First-principles data

Task: estimate the LDA result for HfGeO4 [No. 141].
Answer: average ε∞ 4.267, directionally averaged long-wavelength refractive index 2.066 and extraordinary minus ordinary refractive index 0.107

Q: What does r2SCAN+D3(BJ) give for Ba4Sb3AsO14 [C2/m]?
A: The average ε∞ is 4.094 and the directionally averaged long-wavelength refractive index is 2.023.

Task: estimate the GGA-PBEsol result for Zn3Se2Te [No. 44] (biaxially strained by -3% in the (001) plane) (remark: doubtful).
Answer: average ε∞ 8.086 and directionally averaged long-wavelength refractive index 2.844

Task: estimate the GGA-PBEsol result for IrInS [Pmn21] (remark: doubtful).
Answer: average ε∞ 23.97 and directionally averaged long-wavelength refractive index 4.896

Q: What does GGA-PBEsol give for SnPbTi2O6 (tin lead titanium oxide) [No. 107]?
A: The average ε∞ is 6.806 and the directionally averaged long-wavelength refractive index is 2.609.

Task: estimate the GAM result for monoclinic AgCNS (+4.5% shear deformation between [010] and [100]).
Answer: average ε∞ 4.327 and directionally averaged long-wavelength refractive index 2.080

Q: What does GGA-PBEsol give for SrNiTeO6 [No. 149] (biaxially strained by +3.6% in the (0001) plane) (remark: doubtful)?
A: The average ε∞ is 5.872 and the directionally averaged long-wavelength refractive index is 2.423.

Q: What does GGA-PBEsol give for Cs2CdMgI2Br4 [No. 139] (remark: doubtful)?
A: The average ε∞ is 4.149 and the directionally averaged long-wavelength refractive index is 2.037.

Task: estimate the r2SCAN+D3(BJ)-ATM result for NaYAs2O7 [No. 5] (uniaxial [100] strain of +2%).
Answer: average ε∞ 2.889 and directionally averaged long-wavelength refractive index 1.700

Task: estimate the PBEsol+D3(BJ) result for Na6OSe2 [No. 164].
Answer: average ε∞ 4.515, directionally averaged long-wavelength refractive index 2.125 and extraordinary minus ordinary refractive index 0.014

Task: estimate the GAM result for Sr3PbSe4 (strontium lead selenide) [No. 47].
Answer: average ε∞ 6.620 and directionally averaged long-wavelength refractive index 2.573

Q: What does r²SCAN give for Ag2TaPO6 [No. 2]?
A: The average ε∞ is 3.802 and the directionally averaged long-wavelength refractive index is 1.950.

Q: What does GGA-PBEsol give for CsSnSe3 (cesium tin selenide) [No. 2] (remark: doubtful)?
A: The average ε∞ is 6.412 and the directionally averaged long-wavelength refractive index is 2.532.

Task: estimate the r²SCAN result for SnGe3S8 [P1].
Answer: average ε∞ 5.415 and directionally averaged long-wavelength refractive index 2.327

Q: What does GGA-PBEsol give for Zn2SiTe4 [I-42m]?
A: The average ε∞ is 9.743 and the directionally averaged long-wavelength refractive index is 3.121.

Task: estimate the AK13 result for BaSiP2O8 [No. 12].
Answer: average ε∞ 2.610 and directionally averaged long-wavelength refractive index 1.616